| formula | space group | system | theory | remark | ionization energy [eV] |
|---|---|---|---|---|---|
| InGaSTe | P-3m1 | sheet, 3 layers | HSE06+D3 | doubtful | 5.4 |
| orthorhombic RbBeCl3 | Cmc21 | (010) face, 20.6 Å film | WC | - | 6.7 |
| tetragonal NbN | I41md | (110) face, 7.1 Å film | LAK | - | 2.8 |
| CdSnCl6 | R-3 | (11-20) surface, 9.4 Å film | DFT (PBEsol) | - | 7.5 |